Calculated properties

formula & system & functional & remark & quadrupole coupling C_Q of ¹⁷O [MHz] \\
\hline
amorphous InGaZnO4 (cooled at 270 K/ps) & O atom (bonded to 2 In and 1 Ga; 3.44 Å from the defect) at an O vacancy (charge 0; the missing O was bonded to 2 In and 1 Ga; nearest metals In at 1.7 Å, In at 2.1 Å, Ga at 2.4 Å, Ga at 3.1 Å and Ga at 3.4 Å) & HSE06 on r2SCAN geometries & such values missed their lab check; a learned potential made the glass; the structure isn't a minimum in HSE06 & 6.05 \\